Calculated properties

Calculations on Na$_{3}$InCo$_{2}$O$_{6}$ [#12] with HSE03 (remark: doubtful: it includes the strain energy of another functional's geometry) yield an energy of mixing from NaCoO2 and NaInO2 in the R-3m structure of 63.01 meV/atom.